pristine W(110) compared with an amorphous Si3N4 surface carrying 4.3 NH2 and 4.3 NH groups per nm², initial uptake of HfCl4 after the inhibitor HCOOH (100 Pa; a layer with a one-molecule gap in each cell wherever it stays), precursor at 10 Pa / transition-state theory on optB88-vdW//r2SCAN+rVV10 (no better than guessing on published processes) (remark: r2SCAN+rVV10 missed its lab check on sticking probabilities; first steps on ideal surfaces, not a film's selectivity; one patch of a glass that a learned potential made; the slab has a lower form; this approach missed its lab check on selectivity; uptake on Si3N4 is rough; uptake on W(110) is rough) / log10 of the uptake rate on W(110) over that on Si3N4 (150 °C) 0.0